- sapphire (Al<sub>2</sub>O<sub>3</sub>), Mg-vacancy pair (Mg<sub>Al</sub>–V<sub>O</sub>), q = 0, S = 1/2, approximately C1 symmetry: DD-PBE0 on HSE06 geometries net spin on all the Al atoms 0.51 electrons, net spin on all the Mg atoms 0.18 electrons, net spin on all the O atoms 0.31 electrons
- N_O defect in a-In-Ga-Zn-O with a cation ratio of In:Ga:Zn = 2:1:2, O site with Ga, Zn and In neighbors at 1.80, 1.96 and 2.10 Å in the pristine host, Fermi level at the CBM, relative to ½N<sub>2</sub> and ½O<sub>2</sub>: r2SCAN (remark: a learned potential made the glass; not checked against measurements, and a related check on crystals missed; a single hole may be bound too weakly; one site in one model) formation energy (charge 0) 4.62 eV
- gas-phase ion-pair formation e⁻ + SnMe3(OH) → SnMe2(OH)⁺ + CH3⁻ + e⁻: r2SCAN-D4//ωB97X-D3(BJ) (remark: not checked against measurements) thermochemical threshold energy at 0 K 9.44 eV
- antipolar Pbca-Hf<sub>0.5</sub>Zr<sub>0.5</sub>O<sub>2</sub> with 6.25% of the host cations replaced by yttrium and 6.25% by tantalum, 0 GPa, Hf<sub>14</sub>Zr<sub>14</sub>Y<sub>2</sub>Ta<sub>2</sub>O<sub>64</sub> quasirandom supercell, single configuration: r2SCAN (remark: not checked against measurements) shortest edge of the pseudocubic cell 5.036 Å, middle edge of the pseudocubic cell 5.091 Å, longest edge of the pseudocubic cell 5.252 Å
- Ta(NH2)Br3 adsorbed on N-terminated ε-TaN(10-11): rev-vdW-DF2 (remark: some starts fell apart, so it may be short-lived) net Bader charge on the adsorbate -0.75 e, work function change on adsorption (one adsorbate per 1.12 nm²) -0.08 eV, highest harmonic wavenumber of the adsorbate 3426 cm-1
- gaseous ReCl4: PBE0-D3(BJ) (remark: a ground state's spin is unsure) energy of the doublet relative to the quartet 21.0 kJ/mol
- β-SiC, vacancy-vacancy pair (V<sub>C</sub>–V<sub>Si</sub>), ground-state configuration in each charge state: HSE06 (remark: not checked against measurements) relaxation volume (charge -1, Fermi level at the valence band top) -1.2 Å³, relaxation volume (charge -1, Fermi level at the conduction band bottom) -0.8 Å³, slope of the formation energy with tensile biaxial strain in the (001) plane (charge -1, Fermi level at the valence band top, minimum over orientations) -25 meV/%, slope of the formation energy with tensile biaxial strain in the (001) plane (charge -1, Fermi level at the valence band top, maximum over orientations) 48 meV/%, slope of the formation energy with tensile strain under uniaxial stress along [110] (charge -1, Fermi level at the valence band top, minimum over orientations) -21 meV/%, slope of the formation energy with tensile strain under uniaxial stress along [110] (charge -1, Fermi level at the valence band top, maximum over orientations) 53 meV/%
- scandium-doped Hf<sub>0.5</sub>Zr<sub>0.5</sub>O<sub>2</sub> in the polar Pca2_1 phase, Sc on 12.5% of cation sites with compensating V_O on 3.12% of O sites, stress-free, single Hf<sub>14</sub>Zr<sub>14</sub>Sc<sub>4</sub>O<sub>62</sub> special quasirandom structure, collective polarization reversal through the nonpolar tetragonal intermediate: LDA (remark: the same calculation in r2SCAN+rVV10 missed its lab check; real films switch at far lower fields) intrinsic coercive field from the path's steepest slope (forward) 7.3 MV/cm, intrinsic coercive field from the path's steepest slope (backward) 4.9 MV/cm
- free-standing (001) slab of antipolar orthorhombic (Pbca) HfO<sub>2</sub> with 6 cation layers, indexed with a = 10.0 Å, b = 5.2 Å, c = 5.0 Å, 2 × (O → NH) per 52 Å² on each surface: r2SCAN+rVV10 (remark: not checked against measurements) mean bond length of O bound to 3 cations (at the surface) 2.10 Å, mean Bader charge of O bound to 3 cations (at the surface) -1.30 e, mean bond length of O bound to 4 cations (at the surface) 2.16 Å, mean Bader charge of O bound to 4 cations (at the surface) -1.33 e
- electron-impact dissociative attachment of MoCl<sub>5</sub> gas forming MoCl<sub>4</sub> and Cl⁻: ωB97M-V//ωB97X-D3(BJ) (remark: not checked against measurements) thermochemical threshold energy at 0 K -1.91 eV
- wurtzite GaN doped with 8.33% Gd on the cation sites, (0001) growth plane, +3% biaxial strain, disorder represented by a single quasi-random Ga<sub>44</sub>Gd<sub>4</sub>N<sub>48</sub> supercell: r2SCAN+rVV10 (remark: not checked against measurements) longitudinal sound speed along c at open circuit 7.14 km/s
- Ir in Fm-3m, H bound to a monovacancy, H adjacent to 3 Ir: PBEsol on rescaled r2SCAN geometries binding energy of interstitial H to the vacancy (positive if they attract, without zero-point energy) 0.95 eV, binding energy of interstitial H to the vacancy (positive if they attract, with zero-point energy from r2SCAN) 0.86 eV